Computed values

formula  space group  method  result
Ge3Sn3C4  #160  r2SCAN  density ρ 6.211 g/cm3; mean nearest-neighbour (NN) spacing 2.166 Å; lattice parameter along the a axis 3.139 Å; c 58.46 Å; average distance from the Sn site to its first coordination shell 2.239 Å
RuBa3Sb2O6  #164  r2SCAN  density ρ 6.913 g/cm3; mean nearest-neighbour (NN) spacing 2.232 Å; lattice parameter along the a axis 5.814 Å; c 6.996 Å; average Ru-site bond length (6 nearest neighbors) 2.141 Å